Calculated properties

| Formula | Case | Method | Remark | Ionization energy [eV] |
|---|---|---|---|---|
| MoSeTe | 2D form, parallel bilayer, Se-on-Te stacking | PBE+D3(BJ) | doubtful | 4.2 |
| InGaSSe | sheet | LDA | doubtful | 5.9 |
| CrPCl | sheet, two layers, turned 180°, P over Cr | r2SCAN+rVV10 | doubtful | 6.8 |
| MoS2 | sheet, two layers, parallel, S over S | rSCAN | - | 5.9 |
| zirconium sulfide (ZrS$_2$) | 2D form, parallel-stacked bilayer with S directly above non-interfacial S | r2SCAN | - | 6.7 |
| SnSSe | 2D form | revPBE+D3 | doubtful | 6.5 |
| MoSe2 | sheet | LDA | - | 5.6 |
| ordered InSe$_{0.5}$S$_{0.5}$ | 2D form, bilayer, one layer rotated by 180°, Se directly above In | HSE06 | doubtful | 6.5 |
| BiSbTe$_3$ | 2D form | PBE+D3(BJ) | doubtful | 5.1 |
| indium telluride (InTe) | 2D form, parallel-stacked bilayer with Te in the hollow position | HSE06 | doubtful | 5.3 |
| InS | sheet | vdW-DF-cx | - | 6.3 |
| gallium sulfide (GaS) | 2D form, parallel bilayer, S-on-Ga stacking | vdW-DF-cx | - | 6.1 |